Calculated properties

According to r2SCAN, an O atom (bonded to 4 In; 2.93 Å from the defect) at interstitial H (charge +1; as a hydroxyl; nearest metals In at 2.5 Å, In at 2.6 Å, Ga at 2.6 Å, In at 3.0 Å and In at 3.3 Å) in amorphous indium-gallium oxide (2:1 In:Ga) (remark: not checked against measurements; a learned potential made the glass; without the cell's charged background, about 0.2 eV higher per unit of positive charge; with the core hole its sign may differ) has an O 1s BE shift (initial state only) vs. mean O BE of the defect-free film of 0.01 eV and an O 1s BE shift (initial state only, same atom, defective minus pristine) of 0.05 eV.
At the r2SCAN level, an O atom (bonded to 2 In and 2 Zn; 2.57 Å from the defect) at interstitial H (charge -1; as a hydroxyl; nearest metals Zn at 2.5 Å, Zn at 2.6 Å, Zn at 2.6 Å, In at 2.7 Å and In at 2.7 Å) in amorphous indium-zinc oxide (1:2 In:Zn) (remark: not checked against measurements; a learned potential made the glass; it may ionize in a larger cell; metals trap two of the electrons, and in HSE06 such forms are almost never as stable as charge +1; includes a lasting rearrangement of the glass; without the cell's charged background, about 0.2 eV higher per unit of positive charge; with the core hole its sign may differ) shows an O 1s BE shift (initial state only) vs. mean O BE of the defect-free film of 0.30 eV and an O 1s BE shift (initial state only, same atom, defective minus pristine) of -0.04 eV.
According to r2SCAN, an O atom (bonded to 1 In and 3 Zn; 3.41 Å from the defect) at an O vacancy (charge +2; the missing O was bonded to 2 In and 1 Zn; nearest metals Zn at 2.1 Å, In at 2.4 Å, In at 2.8 Å, Zn at 3.1 Å and Zn at 3.1 Å) in amorphous In-Ga-Zn-O (In:Ga:Zn = 2:1:3) (remark: not checked against measurements; a learned potential made the glass; includes a lasting rearrangement of the glass; without the cell's charged background, about 0.2 eV higher per unit of positive charge; with the core hole its sign may differ) has an O 1s BE shift (initial state only) vs. mean O BE of the defect-free film of -0.04 eV and an O 1s BE shift (initial state only, same atom, defective minus pristine) of 0.07 eV.
At the r2SCAN level, an O atom (bonded to 1 In and 2 Ga; 3.38 Å from the defect) at an O vacancy (charge +2; the missing O was bonded to 3 Ga; nearest metals Ga at 1.7 Å, Ga at 2.3 Å, Ga at 2.3 Å, Ga at 3.4 Å and Ga at 3.6 Å) in amorphous In-Ga-Zn-O (In:Ga:Zn = 1:4:1) (remark: not checked against measurements; a learned potential made the glass; without the cell's charged background, about 0.2 eV higher per unit of positive charge; with the core hole its sign may differ) shows an O 1s BE shift (initial state only) vs. mean O BE of the defect-free film of 0.27 eV and an O 1s BE shift (initial state only, same atom, defective minus pristine) of 0.21 eV.
At the r2SCAN level, an O atom (bonded to 3 In; 3.17 Å from the defect) at an O vacancy holding two H (charge 0; as two H on metals; the missing O was bonded to 4 In; nearest metals In at 2.1 Å, In at 2.2 Å, In at 2.4 Å, In at 2.9 Å and In at 3.9 Å) in amorphous In2O3 (remark: not checked against measurements; a learned potential made the glass; with the core hole its sign may differ) shows an O 1s BE shift (initial state only) vs. mean O BE of the defect-free film of -0.53 eV and an O 1s BE shift (initial state only, same atom, defective minus pristine) of 0.16 eV.
At the r2SCAN level, an O atom (neighbours Ga at 1.83 Å (which has 4 O), Zn at 1.93 Å (5 O), In at 2.27 Å (6 O); H at 2.24 Å; 2.24 Å from the defect) at an O vacancy with one H 2.9 Å away (charge -1; as H on metal; the missing O was bonded to 2 Ga and 1 Zn; the metals nearest to the vacant site are In at 2.1 Å, In at 2.1 Å, Zn at 2.2 Å, Zn at 3.3 Å and Ga at 3.4 Å) in amorphous In-Ga-Zn oxide (In:Ga:Zn = 2:1:2) (remark: not checked against measurements; a learned potential made the glass; it may ionize in a larger cell; metals trap two of the electrons, and in HSE06 such forms are almost never as stable as charge +1; includes a lasting rearrangement of the glass; without the cell's charged background, about 0.2 eV higher per unit of positive charge; with the core hole its sign may differ) shows an O 1s BE shift (initial state only) vs. mean O BE of the defect-free film of -0.72 eV and an O 1s BE shift (initial state only, same atom, defective minus pristine) of -1.00 eV.
According to r2SCAN, an O atom (bonded to 3 In and 1 Zn; 3.15 Å from the defect) at an O vacancy (charge 0; the missing O was bonded to 3 In and 1 Zn; nearest metals In at 1.6 Å, In at 2.1 Å, In at 2.4 Å, Zn at 2.7 Å and In at 3.7 Å) in amorphous indium-zinc oxide (2:1 In:Zn) (remark: not checked against measurements; a learned potential made the glass; it may ionize in a larger cell; with the core hole its sign may differ) has an O 1s BE shift (initial state only) vs. mean O BE of the defect-free film of -0.05 eV and an O 1s BE shift (initial state only, same atom, defective minus pristine) of 0.14 eV.
According to r2SCAN, an O atom (bonded to 3 In and 1 Zn; 3.96 Å from the defect) at interstitial H (charge +1; as a hydroxyl; nearest metals In at 2.5 Å, Zn at 2.5 Å, Zn at 2.8 Å, In at 2.9 Å and In at 3.0 Å) in amorphous In-Ga-Zn oxide (In:Ga:Zn = 3:2:1) (remark: not checked against measurements; a learned potential made the glass; without the cell's charged background, about 0.2 eV higher per unit of positive charge; with the core hole its sign may differ) has an O 1s BE shift (initial state only) vs. mean O BE of the defect-free film of 0.37 eV and an O 1s BE shift (initial state only, same atom, defective minus pristine) of -0.21 eV.
At the r2SCAN level, an O atom (bonded to 2 In, 1 Ga and 1 Zn; 2.93 Å from the defect) at an O vacancy (charge +2; the missing O was bonded to 1 In, 1 Ga and 1 Zn; nearest metals Ga at 2.4 Å, In at 2.5 Å, Zn at 2.6 Å, Ga at 2.8 Å and Zn at 3.3 Å) in underdense amorphous InGaZnO4 of density 5.24 g/cm³ (remark: not checked against measurements; a learned potential made the glass; without the cell's charged background, about 0.2 eV higher per unit of positive charge; with the core hole its sign may differ) shows an O 1s BE shift (initial state only) vs. mean O BE of the defect-free film of 0.38 eV and an O 1s BE shift (initial state only, same atom, defective minus pristine) of 0.40 eV.